Calculated properties

When Pb₃Zn₃Te₄Se₂ (P1, No. 1) is calculated with HISS (remark: doubtful: it includes the strain energy of another functional's geometry), the mixing enthalpy with respect to R3m PbZnSe₂ and R3m PbZnTe₂ is 4.885 meV atom⁻¹.